We ran r²SCAN+rVV10 on amorphous B46H29C15N10 at 2.484 g/cm³ (remark: a learned potential made the glass) and found that its Young's modulus is 354 GPa, its average coordination number Z is 4.74, its average nearest-neighbor bond length is 1.648 Å, its formation energy E_f is 0.0451 eV per atom and its hydrostatic pressure is 25 GPa.

We ran r²SCAN+rVV10 on amorphous Si60H40 at 2.170 g/cm³ (remark: a learned potential made the glass) and found that its Young's modulus is 85.6 GPa, its average coordination number Z is 4.01, its average nearest-neighbor bond length is 2.316 Å, its formation energy E_f is 0.215 eV per atom and its hydrostatic pressure is 6.3 GPa.

We ran r²SCAN+rVV10 on a-Si0.59N0.41 (2.757 g/cc) (remark: a learned potential made the glass) and found that its Young's modulus is 193 GPa, its average coordination number Z is 3.59, its average nearest-neighbor bond length is 1.940 Å, its formation energy E_f is -0.629 eV per atom and its hydrostatic pressure is -0.40 GPa.

When a-Si–C–H (66 at.% Si, 25 at.% C and 9 at.% H, 2.205 g/cc) is calculated with r²SCAN+rVV10 (remark: a learned potential made the glass), the Young's modulus is 121 GPa, the average nearest-neighbor bond length is 2.133 Å, the formation energy E_f is 0.258 eV per atom and the hydrostatic pressure is -5.1 GPa.

When a-H33O7Si60 (1.896 g/cc) is calculated with r²SCAN+rVV10 (remark: a learned potential made the glass), the Young's modulus is 52.8 GPa, the average coordination number Z is 3.79, the average nearest-neighbor bond length is 2.259 Å, the formation energy E_f is -0.131 eV per atom and the hydrostatic pressure is 0.97 GPa.

We ran r²SCAN+rVV10 on a-Si–N–H (54 at.% Si, 25 at.% N and 21 at.% H, 2.555 g/cc) (remark: a learned potential made the glass) and found that its Young's modulus is 143 GPa, its average coordination number Z is 3.69, its average nearest-neighbor bond length is 2.011 Å, its formation energy E_f is -0.303 eV per atom and its hydrostatic pressure is 4.6 GPa.

We ran r²SCAN+rVV10 on amorphous C63Si27H10 at 2.616 g/cm³ (remark: a learned potential made the glass) and found that its Young's modulus is 251 GPa, its average nearest-neighbor bond length is 1.757 Å, its formation energy E_f is 0.390 eV per atom and its hydrostatic pressure is 2.9 GPa.

We ran r²SCAN+rVV10 on a-Si–C–H (29 at.% Si, 42 at.% C and 29 at.% H, 2.034 g/cc) (remark: a learned potential made the glass) and found that its Young's modulus is 138 GPa, its average nearest-neighbor bond length is 1.873 Å, its formation energy E_f is 0.0928 eV per atom and its hydrostatic pressure is -3.3 GPa.

We ran r²SCAN+rVV10 on a-Si–C–H (6 at.% Si, 86 at.% C and 8 at.% H, 2.314 g/cc) (remark: a learned potential made the glass) and found that its Young's modulus is 253 GPa, its average coordination number Z is 3.22, its average nearest-neighbor bond length is 1.518 Å, its formation energy E_f is 0.492 eV per atom and its hydrostatic pressure is 0.53 GPa.

We ran r²SCAN+rVV10 on amorphous C51Si39O10 at 2.699 g/cm³ (remark: a learned potential made the glass) and found that its Young's modulus is 240 GPa, its average nearest-neighbor bond length is 1.828 Å, its formation energy E_f is -0.101 eV per atom and its hydrostatic pressure is -5.3 GPa.

When a-B0.7N0.3 (3.190 g/cc) is calculated with r²SCAN+rVV10 (remark: a learned potential made the glass), the Young's modulus is 633 GPa, the average coordination number Z is 4.72, the average nearest-neighbor bond length is 1.640 Å, the formation energy E_f is -0.329 eV per atom and the hydrostatic pressure is 27 GPa.

When a-C-H (30 at.% H, balance C, 2.452 g/cc) is calculated with r²SCAN+rVV10 (remark: a learned potential made the glass), the Young's modulus is 354 GPa, the average coordination number Z is 3.54, the average nearest-neighbor bond length is 1.497 Å, the formation energy E_f is 0.311 eV per atom and the hydrostatic pressure is 16 GPa.